Calculated properties

α-ZnP2(001) slab, top layer Zn, then P, from the bulk band edges / r2SCAN meta-GGA / ionisation energy: 5.10 eV
UB12(100) slab (space group Fm-3m, cubic), top layer 4 B, then 4 B / r2SCAN meta-GGA / work function φ: 5.33 eV; vs measured: UB12 (Fm-3m): work function = 2.96 eV (298 K)
ZrCu2Zn(100) slab (space group Fm-3m, cubic), top layer a half-occupied layer of Cu, then ZrZn / r2SCAN meta-GGA / surface energy per unit area: 2.06 J/m2
Ag2Mo2O7 (space group P-1, triclinic), point defect S_{O}, 2i, frac. coords. 0.14 0.75 0.84, atomic μ fixed by the host's decomposition phases / r²SCAN with HSE06 band edges (remark: further charges may be stable) / defect formation energy at mid-gap: 5.50 eV